DFT (r2SCAN) gives Zr3Ru3VSi2 [P-62m] a density of states within about 0.2 eV of the Fermi level of 0.606 states/eV per atom.
DFT (PBEsol) gives Au [Im-3m] a density of states within about 0.2 eV of the Fermi level of 0.281 states/eV per atom and a mean Fermi velocity of 14.07 10⁵ m/s.
DFT (PBEsol) gives the (001) facet of CoPtSi2 [P21] (4.7 Å film) (remark: doubtful) a density of states within about 0.2 eV of the Fermi level of 0.514 states/eV per atom.
revPBE gives InSn [P63/mmc] (remark: doubtful) a density of states within about 0.2 eV of the Fermi level of 0.583 states/eV per atom and a mean Fermi velocity of 10.32 10⁵ m/s.